Simulation summary

We ran TASK on V_O with added Cl near the a-HfO2/a-In2O3 interface (2.0 angstroms inside the HfO2 (amorphous) from interface 1) (remark: one site in one model; includes a wider rearrangement of the stack; the same calculation in HSE06 missed its lab check) and found that its trap energy ET − EV for the +3/+1 transition, with respect to the a-In2O3 valence band is 0.56 eV.